- clean AlN(10-10), N atom (in H3N2; bonded to 2 H and N, and to Al of the surface; donating an H bond to N) of the adsorbed product of the step N2H4 → NHNH2* + H* (N2H4 dissociates at a bond to H), 1.08 nm⁻² coverage: HSE06 ΔSCF on r2SCAN+rVV10 geometries (remark: its lab check passed, but had no case like this; the product may have lower forms) core-level N 1s binding energy (from the vacuum level of the adsorbate-free surface, calibrated to one measured line) 405.75 eV, core-level N 1s binding-energy shift (relative to the substrate's own line) 4.63 eV
- structural model 3 of SiO2 on (001)-oriented Si, added N atom (bonded to 2 H at 1.00 to 1.01 Å and 1 Si at 1.71 Å; 0.2 Å into the amorphous SiO2 from the interface) at a Si dangling bond (backed by three Si, a centre of the Pb family) with added NH2 (charge 0; 0.1 Å into the amorphous SiO2 from the interface) in a stack: r2SCAN ΔSCF on HSE06 geometries (remark: atoms' shifts narrowly missed their lab check; one small model of the interface) core-level N 1s binding energy (from the valence band maximum of Si, calibrated to one measured line) 397.56 eV
- pristine β-Ga2O3(010), N atom (bonded to 2 C and Hf, and to Ga of the surface; N-C 1.47 to 1.48 Å, N-Hf 2.52 Å, N-surface Ga 1.94 Å; one of 2 alike) of intact adsorbed Hf(NMe2)4, 0.73 nm⁻² coverage: PBEsol ΔSCF on r2SCAN+rVV10 geometries (remark: its lab check passed, but had no case like this; the surface is metastable, as it has a lower form; partly dissociated, with a bond stretched by over 18%; a bond of the surface opens) core-level N 1s binding energy (from the vacuum level of the adsorbate-free surface, calibrated to one measured line) 404.58 eV
- fully NH-covered TiN(111), with NH on the N sites that continue the bulk lattice, surface N atom (bonded to 3 Ti, and to W of the adsorbate; 0.3 Å above the adsorbate-free surface's top heavy atom) beside the adsorbed product of the step N-H* + WF6 → N-WF5* + HF, 1.08 nm⁻² coverage: r2SCAN ΔSCF on r2SCAN+rVV10 geometries (remark: its lab check passed, but had no case like this; an idealized termination; the product may have lower forms) core-level N 1s binding energy (from the Fermi level, calibrated to one measured line) 396.74 eV, core-level N 1s binding-energy shift (relative to the substrate's own line) -0.48 eV, initial-state part of the N 1s shift (relative to the substrate's own line) -0.53 eV, final-state (screening) part of the N 1s shift (relative to the substrate's own line) 0.05 eV
- bare Mo(110), N atom (bonded to 2 C and Hf; one of 2 alike) of intact adsorbed HfCp(NMe2)3, coverage 0.89 per nm²: r2SCAN ΔSCF on r2SCAN+rVV10 geometries (remark: its lab check passed, but had no case like this; partly dissociated, with a bond stretched by over 18%) core-level N 1s binding energy (from the Fermi level, calibrated to one measured line) 397.90 eV
- (001)-oriented monoclinic HfO2 after surface hydroxylation (7.6 × 10¹⁴ OH/cm² in bridging sites), N atom (in C8H24N4Ta; bonded to 2 C and Ta, and to Hf of the surface; one of 2 alike) of the adsorbed product of the step O-H* + Ta(NMe2)5 → O-Ta(NMe2)4* + HNMe2, 0.95 nm⁻² coverage: r2SCAN ΔSCF on r2SCAN+rVV10 geometries (remark: its lab check passed, but had no case like this; the product may have lower forms) core-level N 1s binding energy (from the vacuum level of the adsorbate-free surface, calibrated to one measured line) 402.82 eV
- monoclinic HfO2(010) between TiN(001) electrodes, N atom (bonded to 5 Ti at 2.01 to 2.11 Å; 2.2 Å from the defect's centre; 2.0 Å into the electrode from the electrode's outer plane) at a Ti vacancy (4.2 Å into the electrode from the electrode's outer plane) in a stack: r2SCAN ΔSCF (remark: atoms' shifts narrowly missed their lab check; one small model of the interface; the stack has a lower, rebuilt form) core-level N 1s binding energy (from the Fermi level, calibrated to one measured line) 396.62 eV, core-level N 1s binding-energy shift (relative to the mean line inside the electrode without the defect) -0.41 eV
- β-Si3N4(0001) surface with 6.0 NH2 and 6.0 NH groups per nm², N atom (in Cl3H5HfN3Ti; bonded to H, Ti and Hf) of the adsorbed product of the step Hf-N-H* + TiCl4 → Hf-N-TiCl3* + HCl (earlier: HfCl4 binds at N-H and loses Cl as HCl, then NH3 replaces the grafted group's Cl with NH2, releasing HCl (three times)), 0.67 nm⁻² coverage: PBEsol ΔSCF on r2SCAN+rVV10 geometries (remark: its lab check passed, but had no case like this; the product may have lower forms) core-level N 1s binding energy (from the vacuum level of the adsorbate-free surface, calibrated to one measured line) 400.19 eV, core-level N 1s binding-energy shift (relative to the substrate's own line) -0.36 eV
- Ru(0001) with 1 ML of H in fcc sites, N atom (in a molecule with no bond to the surface; bonded to 2 C and Si; one of 2 alike) of intact adsorbed SiMe2(NMe2)2, 0.99 nm⁻² coverage: RPBE ΔSCF on r2SCAN+rVV10 geometries (remark: its lab check passed, but had no case like this; at best metastable, as a reacted form is lower; the hole is probably overscreened in this small cell) core-level N 1s binding energy (from the Fermi level, calibrated to one measured line) 398.18 eV
- Ta2O5 (amorphous, 4.7 surface OH per nm²), N atom (in C6H19N3OTa; bonded to 2 C and Ta; one of 3 alike) of the adsorbed product of the step O-Ta(NMe2)4* + H2O → O-Ta(NMe2)3(OH)* + HNMe2 (earlier: Ta(NMe2)5 binds at O-H and loses NMe2 as HNMe2), 0.79 nm⁻² coverage: r2SCAN ΔSCF on r2SCAN+rVV10 geometries (remark: its lab check passed, but had no case like this; one small patch, and a learned potential made the glass; the surface is metastable, as it has a lower form; the product may have lower forms) core-level N 1s binding energy (from the vacuum level of the adsorbate-free surface, calibrated to one measured line) 402.87 eV
- bare TiO2 anatase (101) surface, N atom (bonded to 2 N, and to Ti of the surface) of intact adsorbed benzotriazole, 0.86 nm⁻² coverage: PBEsol ΔSCF on r2SCAN+rVV10 geometries (remark: its lab check passed, but had no case like this) core-level N 1s binding energy (from the vacuum level of the adsorbate-free surface, calibrated to one measured line) 406.21 eV
- hydroxylated wurtzite ZnO(0001), with 5.6 bridging OH per nm², N atom (bonded to H and 2 C, and to Zn of the surface; donating an H bond to O) of intact adsorbed HNMe2, coverage 0.92 per nm²: HSE06 ΔSCF on r2SCAN+rVV10 geometries (remark: the slab has an unscreened polarization field; the slab's own field lowers the top's lines by roughly 0.2 eV against the substrate's; a bond of the surface opens) core-level N 1s binding energy (from the vacuum level of the adsorbate-free surface, calibrated to one measured line) 403.42 eV
- bare Pnma-NiSi(010) (shortest cell edge along b), N atom (bonded to 2 C and Hf, and to Si of the surface; one of 2 alike) of intact adsorbed Hf(NMe2)4, 0.44 nm⁻² coverage: PBEsol ΔSCF on r2SCAN+rVV10 geometries (remark: its lab check passed, but had no case like this; the thin slab distorts; the surface is metastable, as it has a lower form; partly dissociated, with a bond stretched by over 18%) core-level N 1s binding energy (from the Fermi level, calibrated to one measured line) 399.19 eV
- dried amorphous SiO2, with strained, exposed Si and 1.4 free OH per nm², N atom (bonded to 2 C and Zr, and to Si of the surface; one of 2 alike) of intact adsorbed ZrCp(NMe2)3, coverage 0.69 per nm²: r2SCAN ΔSCF on r2SCAN+rVV10 geometries (remark: its lab check passed, but had no case like this; one small patch, and a learned potential made the glass; the surface is metastable, as it has a lower form; partly dissociated, with a bond stretched by over 18%; at best metastable, as a reacted form is lower) core-level N 1s binding energy (from the vacuum level of the adsorbate-free surface, calibrated to one measured line) 405.02 eV
- distorted cubic TaN(100) without adsorbates, surface N atom (bonded to 4 Ta, and to B of the adsorbate; 0.3 Å above the adsorbate-free surface's top heavy atom) beside intact adsorbed BF3, 0.65 nm⁻² coverage: PBEsol ΔSCF on r2SCAN+rVV10 geometries (remark: its lab check passed, but had no case like this; the thin slab distorts; the surface is metastable, as it has a lower form; the slab is probably too thin, so it may be 0.4 eV off) core-level N 1s binding energy (from the Fermi level, calibrated to one measured line) 398.02 eV, core-level N 1s binding-energy shift (relative to the substrate's own line) -0.61 eV
- clean MgO(100), N atom (bonded to H, C and Si, and to Mg of the surface; one of 2 alike) of intact adsorbed SiH2(NHtBu)2, 0.71 nm⁻² coverage: PBEsol ΔSCF on r2SCAN+rVV10 geometries (remark: its lab check passed, but had no case like this) core-level N 1s binding energy (from the vacuum level of the adsorbate-free surface, calibrated to one measured line) 402.75 eV
- InGaZnO4 (amorphous, 6.9 surface OH per nm²), N atom (in C8H19N2OW; bonded to C and W, and to Ga of the surface) of the adsorbed product of the step O-W(NtBu)2(NMe2)* + H2O → O-W(NtBu)2(OH)* + HNMe2 (earlier: W(NtBu)2(NMe2)2 binds at O-H and loses NMe2 as HNMe2), 0.86 nm⁻² coverage: HSE06 ΔSCF on r2SCAN+rVV10 geometries (remark: its lab check passed, but had no case like this; one small patch, and a learned potential made the glass; the surface is metastable, as it has a lower form; the product may have lower forms) core-level N 1s binding energy (from the vacuum level of the adsorbate-free surface, calibrated to one measured line) 402.24 eV
- a-Si2N2O with 1.7 NH2/nm², 3.4 OH/nm² and 3.4 NH/nm², surface N atom (bonded to 2 H, and to C of the adsorbate; 0.4 Å above the adsorbate-free surface's top heavy atom) beside reacted CO (turned into CH2NO (with NH2 from the slab, on Si)), 0.85 nm⁻² coverage: PBEsol ΔSCF on r2SCAN+rVV10 geometries (remark: its lab check passed, but had no case like this; one small patch, and a learned potential made the glass; the surface is metastable, as it has a lower form; other products may be lower) core-level N 1s binding energy (from the vacuum level of the adsorbate-free surface, calibrated to one measured line) 404.86 eV, core-level N 1s binding-energy shift (relative to the substrate's own line) 2.57 eV
- amorphous Al2O3 with 7.2 OH per nm², N atom (bonded to 2 H and C, and to Al of the surface) of intact adsorbed EtNH2, coverage 0.90 per nm²: PBEsol ΔSCF on r2SCAN+rVV10 geometries (remark: one small patch, and a learned potential made the glass; the surface is metastable, as it has a lower form) core-level N 1s binding energy (from the vacuum level of the adsorbate-free surface, calibrated to one measured line) 405.95 eV
- adsorbate-free Cu(100), N atom (in C2H6N; bonded to 2 C, and to 2 Cu of the surface) of the adsorbed product of the step Ti(NMe2)4 → Ti(NMe2)3* + NMe2*, 0.99 nm⁻² coverage: RPBE ΔSCF on r2SCAN+rVV10 geometries (remark: its lab check passed, but had no case like this; the product may have lower forms) core-level N 1s binding energy (from the Fermi level, calibrated to one measured line) 397.88 eV
- bare GaN(10-10), surface N atom (bonded to 3 Ga, and to Al of the adsorbate; 0.1 Å above the adsorbate-free surface's top heavy atom) beside intact adsorbed AlMe2(OiPr), coverage 1.01 per nm²: PBEsol ΔSCF on r2SCAN+rVV10 geometries (remark: its lab check passed, but had no case like this; at best metastable, as a reacted form is lower) core-level N 1s binding energy (from the vacuum level of the adsorbate-free surface, calibrated to one measured line) 402.16 eV, core-level N 1s binding-energy shift (relative to the substrate's own line) 0.08 eV